1. initially bare NiAl(110), after adsorbing 13.0 S per nm², 0.92 nm² cell: r2SCAN+rVV10 (remark: a rebuilt layer, which a real surface needn't reach; r2SCAN+rVV10's magnetism here may be an artefact; this method missed its lab check on level shifts) shift in work function (ΔΦ) caused by the surface modification 0.60 eV